DFT results

We ran HSE06 on MoMg3N4 in Pmn21 and found that its theoretical minimum direct band gap is 4.32 eV and its theoretical band gap including spin-orbit coupling is 4.25 eV.
We ran HSE06 on V2RaO5 in Pmmn and found that its theoretical minimum direct band gap is 3.49 eV and its theoretical band gap including spin-orbit coupling is 3.36 eV.